DFT results

r²SCAN+rVV10//rev-vdW-DF2 run on reaction NbF5(g) + 9/2 SiH3N(CH3)2(g) → NbSi2(s) + 9/2 CH3NCH2(g) + 5/2 SiF2(g) + 9 H2(g) (remark: this method missed its lab check, putting depositions too far uphill) finished: electronic reaction energy = 8.17 eV, reaction free energy with each gas at 1 bar (200 °C) = 0.64 eV, reaction free energy with each gas at 1 bar (300 °C) = -0.69 eV, reaction free energy with each gas at 1 bar (400 °C) = -2.02 eV